Simulation summary

a Si dangling bond (backed by three C) near the interface of SiO2 on 4H-SiC(11-20), 0.8 Å into the 4H-SiC from interface 1, total charge 0, reaction: Si-H + HF → Si-F + H2 by r²SCAN (remark: one path at one site in one model; not checked against measurements) => forward barrier 1.97 eV, reverse barrier 1.43 eV, reaction energy (final less initial state) 0.54 eV
Si dangling-bond defect of the Si_2O≡Si type near the interface of SiO₂ on Si(001), 1.2 Å into the Si from interface 1, total charge 0, reaction: Si-H + HCl → Si-Cl + H2 by HISS (remark: one path at one site in one model; the reactants have a lower arrangement; not checked against measurements) => forward barrier 1.07 eV, reaction energy (final less initial state) -1.29 eV